Calculated properties

Sr2FeC2N2 in Ibam by hybrid DFT (HSE06) => calculated VBM–CBM gap 1.46 eV